Simulation summary

bixbyite In$_2$O$_3$ in Ia-3, no. 206, magnesium-on-indium substitution (MgIn), charge 0, spin 1/2, on the In site with 6 O at a mean 2.19 Å, about C2 symmetry, nucleus: In with 6 O at 2.17 to 2.23 Å, 2.23 Å from the atom with the most spin, mean of 2 alike | r2SCAN on HSE06 geometries (remark: a lower, rearranged state exists; the isotropic part lacks core polarization) | indium-115 isotropic HFC constant -64.6 MHz | anisotropic ¹¹⁵In hyperfine interaction constant b (A∥ = a + 2b) -1.60 MHz
indium gallium zinc oxide (InGaZnO$_4$) in P2/m, no. 10, nitrogen–fluorine complex (NO–FO), Ga and Zn ordered in rows, charge +1, spin 1/2, on the O site with 2 Ga and 2 Zn at a mean 2.03 Å and the O site with 3 In and 1 Zn at a mean 2.12 Å, about Cs symmetry, nucleus: In with 5 O at 2.10 to 2.20 Å and 1 F at 2.30 Å, 3.3 Å from the atom with the most spin | DD-PBE0 on HSE06 geometries (remark: the isotropic part lacks core polarization) | indium-115 isotropic HFC constant -26.4 MHz | anisotropic ¹¹⁵In hyperfine interaction constant b (A∥ = a + 2b) 0.37 MHz